Relaxed structures from a DFT study of Cl on O's site next to Na on Cu's site in Cu2O (Pn-3m)

They can include metastable forms, forms that only their symmetry keeps from distorting, and reference structures, such as a clean host or a free molecule. Many lattices were held, and may come from another functional. Learned potentials proposed many of the starting structures, and made any amorphous part.

A supercell with the defect (1 Cl, 79 Cu, 1 Na and 39 O atoms, charge +1), relaxed in r2SCAN:
120
Lattice="-8.494 4.247 8.494 8.494 -8.494 4.247 8.494 4.247 8.494" pbc="T T T"
Cu 2.157 -0.015 2.132
O 3.17 -1.103 3.203
Cu 4.201 -4.221 4.241
Cu 4.227 -0.026 4.246
Cu 6.208 -6.3 4.286
Cu 2.086 -2.133 4.262
Cu 0.169 0.234 4.496
O 5.28 -3.214 5.337
O -3.162 1.041 5.293
O 5.303 1.027 5.29
O 1.292 1.198 5.565
Cu 6.359 -0.195 6.192
Cu -4.221 2.115 6.349
Cu 8.588 -6.315 6.38
Cu 6.357 -4.293 6.382
Cu -0.029 -2.096 6.432
Cu 4.297 -2.128 6.448
Cu -2.134 0.014 6.418
Cu 4.317 2.129 6.407
Cu 0.075 2.207 6.502
Cu 2.303 0.045 6.568
O 7.425 -1.192 7.333
O 7.463 -5.324 7.443
O -5.275 3.192 7.405
O 3.22 3.222 7.418
O -1.076 -1.033 7.495
O -1.102 3.209 7.485
O 3.361 -1.037 7.6
O 7.394 3.169 7.568
Cu 6.481 1.438 7.913
Cu 8.479 -0.091 8.371
Cu 4.234 -4.227 8.519
Cu 8.499 -4.24 8.507
Cu 6.388 -2.19 8.472
Cu 10.583 -2.109 8.496
Cu 0.003 0.035 8.534
Cu -2.147 2.121 8.53
Cu 2.163 2.194 8.525
Cu 6.388 -6.307 8.563
Cu 10.737 -6.301 8.596
Cu 2.19 -2.075 8.567
Cu 4.364 0.146 8.617
O 9.528 1.011 9.411
Na 6.207 3.516 9.474
O 5.311 -3.175 9.576
O 9.531 -3.16 9.578
O 1.078 -3.132 9.576
O -3.203 1.035 9.565
O 1.073 1.124 9.557
O 5.425 1.33 9.588
Cu 10.587 -0.012 10.514
Cu 2.133 -4.222 10.625
Cu 6.355 -4.236 10.645
Cu 10.622 -4.223 10.613
Cu 4.239 -2.126 10.627
Cu 8.448 -2.09 10.612
Cu 12.72 -2.112 10.636
Cu -2.156 -0.027 10.635
Cu 2.124 0.046 10.611
Cu 6.361 0.128 10.622
Cu -4.257 2.092 10.632
Cu -0.017 2.137 10.634
Cu -2.119 4.231 10.623
Cu 2.092 4.29 10.624
Cu -0.025 -2.131 10.653
Cu 4.074 1.986 10.694
Cu 8.749 1.989 10.788
O 11.63 -1.005 11.643
O -1.129 -1.108 11.706
O 3.148 -1.068 11.652
O 7.378 -1.006 11.652
O -1.09 3.165 11.712
O 3.128 3.215 11.705
Cl 7.374 3.42 11.692
Cu 0.233 -4.27 12.577
Cu 4.275 -4.252 12.729
Cu 12.476 -3.925 12.679
Cu 6.36 -2.103 12.729
Cu 10.562 -2.058 12.713
Cu -0.027 -0.072 12.74
Cu 8.445 0.048 12.721
Cu 2.09 2.116 12.739
Cu -0.028 4.254 12.749
Cu 8.453 -4.21 12.775
Cu 2.13 -2.13 12.751
Cu 4.19 -0.044 12.762
Cu -2.155 2.092 12.76
Cu 4.171 4.249 12.808
Cu -2.114 6.357 12.76
Cu 6.229 2.088 12.908
O 1.092 -3.203 13.824
O 5.334 -3.196 13.797
O 9.535 -3.137 13.795
O 13.662 -3.112 13.833
O 1.096 0.962 13.756
O 9.483 1.1 13.819
O 0.996 5.351 13.819
O 5.212 0.947 13.923
Cu 0.032 2.02 14.8
Cu 2.091 4.272 14.833
Cu 4.286 -2.139 14.874
Cu 8.498 -2.102 14.892
Cu 12.657 -2.044 14.886
Cu 2.151 -0.051 14.864
Cu 10.564 0.052 14.882
Cu 4.177 2.084 14.928
Cu -0.036 6.419 14.919
Cu 6.351 -0.054 14.953
O 3.252 -1.054 15.935
O 3.131 3.214 15.922
O 7.47 -1.061 15.995
O 11.611 -0.995 15.969
Cu 2.131 6.364 16.921
Cu 10.568 -2.089 17.014
Cu 4.29 0.013 17.017
Cu 8.512 0.034 17.035
Cu 4.218 4.243 16.989
Cu 6.373 2.132 17.051
O 5.332 1.054 18.114
Cu 6.412 -0.027 19.146
